At the r²SCAN+rVV10 level, the band of the antisymmetric C-H stretch of CH3 bonded to Si (6 modes per cell) at the reacting site after the step SiMe3(NMe2) → SiMe3* + NMe2* on adsorbate-free Si(100) with tilted dimers in a p(2×2) arrangement (cell covering 1.2 square nanometres) (remark: the product may have lower forms) shows a harmonic wavenumber (intensity-weighted mean) of 3087 cm-1, an anharmonic wavenumber (Morse estimate) of 2957 cm-1 and a harmonic wavenumber with D in place of H of 2283 cm-1.